r2SCAN predicts that monoclinic Co2Mg3La3 (#12) has an E_f of 0.0 eV atom⁻¹.

r2SCAN predicts that orthorhombic MgLaSi3 (#63) has a reflectance at 450 nm of 46 %, a reflectance at 550 nm of 49 %, a reflectance at 633 nm of 55 % and a reflectance at 650 nm of 57 %.

r2SCAN predicts that monoclinic Sc6Sb2As3Te (#12) has a number of electrons in occupied 5p states per Te atom of 4.7 and an occupied Te 5p band centre relative to EF of -4.00 eV.

r2SCAN+U predicts that Rb2BaU2O7 (I4/mmm) has an average volume per atom of 18 Å³ per atom.

r2SCAN gives triclinic SnAsO5H (#2) an average Bader volume per Sn atom of 9.7 Å3, an average Bader volume per H atom of 2.0 Å3, an average Bader volume per As atom of 7.5 Å3 and an average Bader volume per O atom of 16.0 Å3.

r2SCAN predicts that hexagonal Zn3CuNi2Hf3 (#189) has a L* value of 80, a CIELAB a* of -1, a CIE 1976 b* coordinate of 0.00 and a colour coordinate C* (CIELAB) of 1.

HSE06 gives triclinic C12H23PSe (#2) a calculated smallest direct gap of 5.00 eV and a bandgap calculated with spin–orbit coupling (SOC) of 4.95 eV.

r2SCAN+rVV10 predicts that orthorhombic NpCs2Te3 (#63) has a hole eff. mass (c direction) of 0.098 mₑ, a hole effective mass along the b axis of 25 mₑ and an a-axis hole mass mh,a of 31 mₑ.

HSE06 predicts that hexagonal holmium hydroxide (remark: 4f levels left out) has a calculated band gap Eg of 5.5 eV.

r2SCAN+rVV10 predicts that rhombohedral TcSrCl6 (#148) has a mean local plus induced spin moment per Tc atom of 3 Bohr magnetons.

r2SCAN predicts that orthorhombic MnNbSi (#62) has a magnetic polarization J of 0.58 T and a spin polarization of the density of states at the Fermi level of -27 %.

r2SCAN+rVV10 predicts that monoclinic Ce2La2C2Br5 (#12) has a C–C nearest-neighbor distance of 1.42 Å, a nearest-neighbour La–C distance of 2.33 Å, a nearest-neighbour Ce–C distance of 2.66 Å and a nearest-neighbour Ce–Br distance of 3.04 Å.